Calculations on NZP-type CsZr2(PO4)3 with DFT-r2SCAN yield a P–O nearest-neighbor distance of 1.53 Å, a Zr–O nearest-neighbor distance of 2.08 Å and a Cs–O nearest-neighbor distance of 3.09 Å.
With DFT-r2SCAN, we obtain for monoclinic Ti2VS4 (C2/m, No. 12) a titanium 3d density of states at the Fermi energy per eV per titanium atom of 0.80, a vanadium 3d density of states at the Fermi energy per eV per vanadium atom of 0.25 and a sulfur 3p density of states at the Fermi energy per eV per sulfur atom of 0.063.
Calculations on Sc4Rh3 (R-3m) with DFT-r2SCAN yield a width of the hyperbolic region of 0.00 eV and a mean imaginary part of the interband dielectric function from 800 to 2500 nm of 35.
With DFT-HSE06, we obtain for monoclinic Sr3Pm2PuN6 (C2/m, No. 12) (remark: 4f levels left out) a computed band gap Eg of 1.3 eV.
Calculations on orthorhombic NiAsTe (Pmn21, No. 31) with DFT-r2SCAN yield a DOS(EF) of 0.56 per eV per atom.
Calculations on trigonal WMoTeSe2S (P3m1, No. 156) with r²SCAN+rVV10 yield a formation energy per atom of -0.6 eV/atom.
With DFT-r2SCAN, we obtain for tetragonal NbMnPt2 (P4/mmm, No. 123) an atomic volume of 15 Å^3/atom.
Calculations on BiMgO2F (P21/m) with r²SCAN shifted to the HSE06 gap yield a n(589 nm) at 26° from the a axis of 1.90, an index of refraction along b at a wavelength of 589 nm of 2.00 and a principal refractive index at 589 nm (axis inclined 23° to c) of 2.01.
With r²SCAN + spin-orbit coupling, we obtain for Ca2PBr (R-3m) a valence-band spin-splitting energy of 0.00 meV, a spin-splitting parameter α of the valence band of 0.00 eV Å, a conduction band spin-splitting energy of 0.00 meV and a conduction-band spin-splitting coefficient α of 0.00 eV Å.
With DFT-r2SCAN, we obtain for tetragonal HfTiZnIn (P4mm, No. 99) an unscreened free-carrier plasma energy ħω_p of 3.82 eV, an unscreened plasma energy (minimum over polarisation directions) of 2.73 eV, a lowest plasmon frequency of 14.33 eV, a solar absorptance at zero transmittance of 44 %, a daylight transmittance of a 10 nm film of 27 % and a width of the hyperbolic region of 0.00 eV.
With DFT-r2SCAN, we obtain for Nb2PdPt (Cmmm) an ε2^inter(0.5 eV) of 39, an ε2^inter(0.75 eV) of 35, an ε2^inter(1 eV) of 37, an ε2^inter(1.25 eV) of 44, an ε2^inter(1.5 eV) of 42 and an ε2^inter(2 eV) of 27.
With DFT-r2SCAN, we obtain for cubic Y4PtAg (F-43m, No. 216) a modulus of rigidity of 26.7 GPa, a Young's modulus E of 70.3 GPa, a Poisson ratio of 0.32, a calculated density of 7.00 g/cm3, a K of 64.3 GPa and a universal elastic anisotropy index of 0.03.